First-principles data

Co substituting for Ni at the (011) twin boundary in MnP-type NiSi, 3.01 solute atoms per nm² by r²SCAN (remark: the solute's site lies off the boundary plane) => shortest Co-Si contact 2.22 Å, shortest Co-Ni contact 2.60 Å, Bader-analysis charge state of the cobalt solute (negative = electrons gained) -0.71 e, Δδ_n (normal expansion, relative to clean GB) -0.05 Å